Computed values

## Mg7In2Ga2 (C2/m), (100)-oriented surface, 10.3 Å thin film
DFT (PBEsol) results
theoretical Eg: 0.00 eV